First-principles data

HSE06 run on wurtzite GaN (P63mc), Li on Ga's site next to Si on Ga's site, charge 0, spin 1/2, about Cs symmetry, nucleus: Ga with 4 N at 1.93 to 1.96 Å, 1.94 Å from the atom with the most spin, mean of 2 alike (remark: the isotropic part lacks core polarization) finished: gallium-69 hyperfine parameter along the principal axis of weakest coupling = -93.5 MHz, gallium-69 hyperfine parameter along the principal axis of second-strongest coupling = -94.5 MHz, principal value of A(⁶⁹Ga) with the greatest magnitude = -95.0 MHz